Computed values

1. Zr2Sc2Se5S (space group Pm, monoclinic): r2SCAN meta-GGA formation energy from the elements -1.8 eV per atom
2. InPtSr (space group Pnma, orthorhombic): MACE-MPA-0 (machine-learned potential) formation energy from the elements -0.8 eV per atom
3. NbBiO4 (space group P-1, triclinic): MACE-MPA-0+D3(BJ) (machine-learned potential) formation energy from the elements -2.3 eV per atom
4. Hf4TiMoSi4 (space group P4/m): mBEEF formation energy from the elements -0.8 eV per atom
5. MoYN3 (space group Ama2, orthorhombic): PET-OMat-S (machine-learned potential) formation energy from the elements -1.0 eV per atom
6. BaPd2GeAs (space group I4/mmm): r2SCAN meta-GGA formation energy from the elements -0.8 eV per atom
7. Bi2Ga2Ni4ZrHf3 (space group C2, monoclinic): PET-OMat-S (machine-learned potential) formation energy from the elements -0.5 eV per atom
8. NiNbSi (space group P4/nmm, tetragonal): r2SCAN+rVV10 formation energy from the elements -0.7 eV per atom
9. HgAsP (space group P3m1): DFT (PBEsol) formation energy from the elements 0.1 eV per atom
10. HgCu2GeS2Te2 (space group Fmm2, orthorhombic): HSE06 hybrid DFT (remark: doubtful: it includes the strain energy of another functional's geometry) formation energy from the elements -0.3 eV per atom
11. PbY3GeSi2 (space group P-1, triclinic): SOGGA (remark: doubtful: it includes the strain energy of another functional's geometry) formation energy from the elements -0.7 eV per atom
12. delta-SrSiO3: r2SCAN+rVV10 formation energy from the elements -3.3 eV per atom [measured: SrSiO3 (C2/c): formation enthalpy = -3.219 eV/atom (single crystal, 298 K)]
13. HfSeTe (space group F-43m, cubic): DFT (PBEsol) formation energy from the elements -1.0 eV per atom
14. Sc6Se5S (space group C2/m, monoclinic): SevenNet-l3i5 (machine-learned potential) formation energy from the elements -1.7 eV per atom
15. Ru2ZrSi2 (space group I4/mmm, tetragonal): DFT (PBEsol) formation energy from the elements -0.8 eV per atom
16. GdTaO4 (space group P2/c): DFT (PBEsol) formation energy from the elements -3.3 eV per atom
17. MgZn2V2O8 (space group C2/m): DFT (PBEsol) formation energy from the elements -2.2 eV per atom
18. HfPd6Ge4 (space group P-6m2, hexagonal): rMS-RPBEl (remark: doubtful: it includes the strain energy of another functional's geometry) formation energy from the elements -0.6 eV per atom
19. GaFeZr4 (space group P4/mcc, tetragonal): HSE06 hybrid DFT (remark: doubtful: it includes the strain energy of another functional's geometry) formation energy from the elements -0.1 eV per atom
20. Al5Co2Ru3 (space group P2/m, monoclinic): revTPSS (remark: doubtful: it includes the strain energy of another functional's geometry) formation energy from the elements -0.6 eV per atom
21. AlGaSc (space group Pnma, orthorhombic): PET-MAD-S 1.6 (machine-learned potential) formation energy from the elements -0.6 eV per atom
22. GaAlZn4Ag2Se8 (space group Amm2, orthorhombic): HSE06 hybrid DFT formation energy from the elements -0.8 eV per atom
23. Nb4GeSe8 (space group C2/m): HSE06 hybrid DFT (remark: doubtful: it includes the strain energy of another functional's geometry) formation energy from the elements -0.9 eV per atom
24. Au2TlKTe2 (space group P-3m1, trigonal): PET-MAD-S 1.6 (machine-learned potential) formation energy from the elements -0.5 eV per atom